First-principles data

K<sub>2</sub>SrCdSb<sub>2</sub> (Pmc2<sub>1</sub>, orthorhombic); r²SCAN; formation energy from the elements: -0.79 eV/atom
Zr<sub>5</sub>Sb<sub>3</sub>P (P6<sub>3</sub>/mcm, hexagonal); GGA-PBEsol; formation energy from the elements: -1.01 eV/atom